First-principles data

When the surface step Al(CH3)3(ads) → Al(CH3)2(ads) + CH3(ads) on Al/Co-terminated CoAl(110) with a preadsorbed Cl coverage of 6.6 nm⁻² (0.91 nm² cell) is calculated with optB88-vdW//rev-vdW-DF2 (remark: the same calculation in rev-vdW-DF2 missed its lab check on clean surfaces' barriers; the saddle has no imaginary mode on a rigid slab; the layer rearranges into a higher form than its reference, and a lower one may exist; any barrier to entering the layer is left out; DFT didn't follow the whole path), the TS energy vs. gas-phase reactant is -0.18 eV.
When Ag on Cd's site in zinc-blende CdTe (space group F-43m) (with the pure elements as reservoirs) is calculated with r²SCAN+rVV10 with HSE06 band edges (remark: not checked against measurements), the defect formation enthalpy with the Fermi energy at midgap is 1.24 eV and the favoured charge state with the Fermi energy at the middle of the band gap is -1 e.
When Ta on Ti's site in rutile TiO2 (space group P42/mnm) (charge 0, spin 1/2, about C2v symmetry, nucleus: Ti with 6 O at 1.93 to 2.00 Å, 3.56 Å from the atom with the most spin, mean of 2 alike) is calculated with HSE06 (remark: hardly checked against measurements for such a metal; the defect's images may have set the spin's place; the orbital term is left out, and may be large), the dipolar hyperfine constant T for ⁴⁷Ti (A∥ = a_iso + 2T) is -0.40 MHz.
We ran ωB97M-V//ωB97X-D3(BJ) on gaseous ScCl2(NEt2) (name: dichloro(diethylamido)scandium) and found that its nitrogen 2p content of the orbital vacated by vertical electron removal is 67 %, its hydrogen 1s content of the orbital vacated by vertical electron removal is 17 %, its scandium 3d content of the orbital vacated by vertical electron removal is 5 %, its chlorine 3p content of the orbital vacated by vertical electron removal is 4 % and its rms radius of the orbital vacated by ionization without geometry relaxation is 1.6 Å.
When the reaction RuO(dmpd)* → RuO* + dmpd* on Ru(0001) (dmpd: 2,4-dimethylpentadienyl) is calculated with optB88-vdW//rev-vdW-DF2 (remark: the same calculation in rev-vdW-DF2 missed its lab check; close to its periodic image, so may depend on the cell's size; the barrier may be far too high, as the path may not begin at the reactant's lowest pose; the saddle is mainly another motion than the bond's breaking), the ETS − EIS, with the adsorbed reactant as initial state is 0.85 eV.
We ran r2SCAN on a Zn atom (bonded to 4 O; 3.07 Å from the defect) at an O vacancy holding one H (charge -1; as H on metal; the missing O was bonded to 1 In and 3 Zn; nearest metals Zn at 1.9 Å, Zn at 2.0 Å, Zn at 2.1 Å, In at 2.2 Å and Zn at 3.1 Å) in amorphous indium-zinc oxide (1:3 In:Zn) (remark: not checked against measurements; a learned potential made the glass; it may ionize in a larger cell; metals trap two of the electrons, and in HSE06 such forms are almost never as stable as charge +1; without the cell's charged background, about 0.2 eV higher per unit of positive charge; with the core hole its sign may differ) and found that its Zn 1s BE shift (initial state only) vs. mean Zn BE of the defect-free film is -0.18 eV and its Zn 1s BE shift (initial state only, same atom, defective minus pristine) is 0.17 eV.
When a pair made of interstitial Cu and a Ga-on-Si substitution in alpha-quartz SiO2 (space group P3_221, #154) (charge +1, spin 1/2, about C1 symmetry, nucleus: O with 2 Si at 1.68 Å and 1 Cu at 1.93 Å, 1.93 Å from the atom with the most spin) is calculated with r²SCAN on HSE06 geometries (remark: in a test radical the isotropic part was over 25% off the all-electron value), the ¹⁷O isotropic hyperfine coupling constant is -26.4 MHz and the ¹⁷O anisotropic hfi parameter (A∥ − a)/2 is -8.11 MHz.
We ran r2SCAN on an O atom (bonded to 2 In and 2 Zn; 3.89 Å from the defect) at interstitial H (charge -1; as a hydroxyl; nearest metals Zn at 2.4 Å, Zn at 2.6 Å, Zn at 2.7 Å, Zn at 2.9 Å and Zn at 3.0 Å) in amorphous indium-zinc oxide (1:5 In:Zn) (remark: such values missed their lab check; a learned potential made the glass; it may ionize in a larger cell; metals trap two of the electrons, and in HSE06 such forms are almost never as stable as charge +1) and found that its ¹⁷O quadrupolar coupling constant C_Q is 2.66 MHz and its ηQ is 0.30.
We ran HSE06 (partly with r²SCAN force constants) + T-matrix and Boltzmann transport on interstitial Fe in AlN (charge +3, 1 unpaired electron, no free-carrier scattering, 1e20 defects/cm³, 300 K, relaxation-time approximation) (remark: the same calculation in r2SCAN missed its lab check on dopants that give free carriers; the defect's scattering is probably a little low; leaves out scattering by the defect's spin or reorientation) and found that its phonon frequency at 50% cumulative lattice thermal conductivity is 3.2 THz and its Λph at 50% cumulative κph is 580 nm.
When an O atom (neighbours Ga at 1.92 Å (which has 5 O), Zn at 1.96 Å (4 O), Zn at 2.08 Å (4 O), In at 2.11 Å (6 O)) in amorphous 1:2:1 indium-gallium-zinc oxide (defect-free, quenched sample 8, rearranged to a lower form, 1 eV broadening, energy scale calibrated to ZnO's measured peak) is calculated with r²SCAN with half a core hole (remark: such values missed their lab check; a learned potential made the glass), the rising-edge energy at 0.25 Mb in the O K-edge absorption spectrum is 532.36 eV, the O K-edge absorption centroid position in the 528–548 eV window is 539.28 eV, the 1st peak energy in O K-XANES (of 3 peaks) is 534.6 eV, the O K-edge XAS peak position (peak 2 of 3) is 541.5 eV and the energy of the 3rd of 3 peaks in the O K-edge XAS spectrum is 546.3 eV.
When a surface O atom (bonded to 2 Sn, and to Ga of the adsorbate; 0.7 Å below the adsorbate-free surface's top heavy atom; one of 2 alike) beside the adsorbed product of the step O-H* + O-GaEt2* → (O)2GaEt* + C2H6 (earlier: GaEt3 binds at O-H and loses Et as C2H6) on hydroxylated rutile SnO2(110), with 4.7 terminal OH and 4.7 bridging OH per nm² (coverage 0.78 per nm²) is calculated with HSE06 ΔSCF on r²SCAN+rVV10 geometries (remark: its lab check passed, but had no case like this; the product may have lower forms), the O 1s binding energy (referenced to the vacuum level of the adsorbate-free surface, calibrated to one measured line) is 535.35 eV and the oxygen 1s core-electron binding energy shift (ΔCEBE) from the same level in the substrate is -0.68 eV.
When Hf adatom on free-standing O-doped 1H-WSe2 monolayer (one upper-face Se replaced by O) is calculated with rev-vdW-DF2 on r²SCAN+rVV10 geometries (remark: the same calculation in r2SCAN+rVV10 missed its lab check; the top is a crossing of two electronic states; the highest hop lies on one face, not in the crossing), the ΔETS for atom permeation, referenced to the gas-phase atom is -1.40 eV and the energy relative to an adatom on the pristine sheet at the transition state for passing through is 0.24 eV.
We ran r2SCAN on an O atom (bonded to 2 In and 2 Zn; 3.80 Å from the defect) at interstitial H (charge -1; as a hydroxyl; nearest metals In at 2.6 Å, In at 2.6 Å, In at 2.6 Å, Ga at 2.7 Å and Zn at 2.9 Å) in amorphous In-Ga-Zn oxide (In:Ga:Zn = 5:1:6) (remark: such values missed their lab check; a learned potential made the glass; it may ionize in a larger cell; metals trap two of the electrons, and in HSE06 such forms are almost never as stable as charge +1; includes a lasting rearrangement of the glass) and found that its ¹⁷O quadrupolar coupling constant C_Q is 5.62 MHz and its ηQ is 0.23.
We ran rev-vdW-DF2 on the reaction SiFI2* → SiI2* + F* on Co/Si-terminated CoSi2(110) (remark: this method missed its lab check) and found that its ETS − EIS, with the adsorbed reactant as initial state is 0.81 eV.
When (100) cleavage with Ti replacing Mo atoms at the fracture plane in cubic Mo (space group Im-3m, #229) (2.52 Ti per nm² or 1 per 4 primitive cells of the plane, neutral cell, cut between atomic planes 1.58 Å apart) is calculated with r2SCAN (remark: this method missed its lab check; r2SCAN probably overstates the clean faces' magnetism), the change in relaxed ideal work of fracture per Ti atom (energy at the new surface minus that in the bulk, negative if embrittling) is -0.05 eV and the relaxed (W_sep − W_sep,pure)/W_sep,pure is -0.3 %.
When a Si-on-Te substitution in cubic ordered Mg0.75Cd0.25Te (space group P-43m, #215) (an ordered alloy, with the pure elements as reservoirs) is calculated with r²SCAN+rVV10 with HSE06 band edges (remark: not checked against measurements), the defect formation enthalpy with the Fermi energy at midgap is 4.30 eV and the favoured charge state with the Fermi energy at the middle of the band gap is 0.00 e.
We ran r2SCAN on interstitial O near the interface of amorphous HfO2 on amorphous Al2O3 (0.9 Å into the amorphous Al2O3 from interface 2, bonded to 2 O at charge +2, bonded to 2 Al + 2 Hf at charge -2, Fermi level at the VBM of amorphous HfO2, against O2 molecules) (remark: one site in one model; the defect moves or rebonds away from this site; not converged with the cell's size; not checked against measurements) and found that its ΔEf, charge state 0 is 1.00 eV and its ΔEf, charge state -2 is 2.67 eV.
We ran HSE06 on r²SCAN+rVV10 geometries on (La, P):HfO2, antipolar orthorhombic Pbca, La/(all cations) = 9.38%, P/(all cations) = 9.38% (stress-free, one quasi-random Hf26La3P3O64 cell) (remark: not checked against measurements) and found that its computed band-gap energy (counting any defect levels) is 5.31 eV.
We ran r²SCAN+rVV10 on interstitial Mo in GaAlSb2 (space group P-4m2) (an ordered alloy) and found that its nearest-neighbor Mo-Ga distance (charge state +2) is 2.68 Å, its nearest-neighbor Mo-Ga distance (charge state +1) is 2.66 Å and its nearest-neighbor Mo-Ga distance (charge state 0) is 2.62 Å.
When an interstitial H atom near the interface of Al2O3 with Al0.25Ga0.75N(0001) (2.1 Å into the amorphous Al2O3 from interface 2, the N face, (000-1), of Al0.25Ga0.75N against Al2O3, bonded to 1 O at charge +1, bonded to 2 Al at charge -1) is calculated with HSE06 (remark: one site in one model; a metastable level; its depth differs with its charge; this method missed its lab check; includes rebonding), the vertical charge transition level above the Al0.25Ga0.75N VBM (charge 0 → -1) is 3.59 eV, the reorganisation energy released in charge state -1 after vertical charge transition from 0 is 2.29 eV and the configuration-coordinate difference ΔQ between the 0 and -1 charge states is 9.3 amu^½ Å.
When the reaction Al(CH3)3* → Al(CH3)2* + CH3* on Pt(111) is calculated with optB88-vdW//rev-vdW-DF2 (remark: the same calculation in rev-vdW-DF2 missed its lab check; a reactant or product has no intact minimum; further bonds break past the saddle), the TS energy vs. gas-phase reactant is -2.64 eV.
We ran HSE06 ΔSCF on r²SCAN+rVV10 geometries on an O atom (in C3H7AlO; bonded to C and Al) of the adsorbed product of the step O-H* + O-AlMe(OiPr)* → (O)2Al(OiPr)* + CH4 (earlier: AlMe2(OiPr) monomer binds at O-H and loses Me as CH4) on α-Al2O3 (0001) (hydroxylated, bridging OH: 15.3 nm⁻²) (coverage 0.73 per nm²) (remark: not checked against measurements; the product may have lower forms) and found that its O 1s core-level shift (CLS) referenced to the O with bonded neighbors C and Al in the free Me2Al(OiPr) molecule is -2.01 eV.
We ran CCSD(T)//ωB97X-D3(BJ) on the gas-phase dissociative electron attachment e⁻ + FeCp(OH) → FeCp + OH⁻ (remark: not checked against measurements; a ground state's spin is unsure) and found that its Eth (thermochemical, 0 K) is 2.79 eV.
We ran r²SCAN with half a core hole on an O atom (neighbours Ga at 1.83 Å (which has 4 O), Ga at 1.84 Å (4 O), Zn at 2.13 Å (4 O); 3.5 Å from the defect) at an O vacancy (charge +2; the missing O was bonded to 1 Ga and 2 Zn; nearest metals Ga at 1.9 Å, Zn at 2.6 Å, Zn at 3.0 Å, Ga at 3.0 Å and Zn at 3.6 Å) in amorphous Ga-Zn oxide (Ga:Zn = 1:2) (1 eV broadening, energy scale calibrated to ZnO's measured peak) (remark: such values missed their lab check; a learned potential made the glass) and found that its rising-edge energy at 0.25 Mb in the O K-edge absorption spectrum is 532.16 eV, its O K-edge absorption centroid position in the 528–548 eV window is 538.94 eV, its 1st peak energy in O K-XANES (of 2 peaks) is 536.4 eV and its O K-edge XAS peak position (peak 2 of 2) is 541.2 eV.